PBEsol + Boltzmann transport with a constant mean free path gives tetragonal BaPdSn3 (I4mm) (relaxed using the r2SCAN functional) (remark: not checked against measurements) a transverse ordinary magnetoresistance Δρ/ρ_0 (three-axis mean, B × mean free path = 100 T·nm) of 2.3 %, a transverse ordinary magnetoresistance Δρ/ρ_0 (three-axis mean, B × mean free path = 1000 T·nm) of 57 %, an ordinary (orbital) longitudinal magnetoresistance averaged over three axes at a field–mean-free-path product of 100 T nm of 1.4 % and an ordinary (orbital) longitudinal magnetoresistance averaged over three axes at a field–mean-free-path product of 1000 T nm of 23 %.
HSE06 + Boltzmann transport with a constant mean free path gives triclinic Cu2Mo3Se4 (P-1) (r²SCAN geometry, a < b < c setting) (remark: not checked against measurements) a transverse ordinary magnetoresistance Δρ/ρ_0 (three-axis mean, B × mean free path = 100 T·nm) of 3.1 %, a transverse ordinary magnetoresistance Δρ/ρ_0 (three-axis mean, B × mean free path = 1000 T·nm) of 89 %, an ordinary (orbital) longitudinal magnetoresistance averaged over three axes at a field–mean-free-path product of 100 T nm of 1.8 % and an ordinary (orbital) longitudinal magnetoresistance averaged over three axes at a field–mean-free-path product of 1000 T nm of 32 %.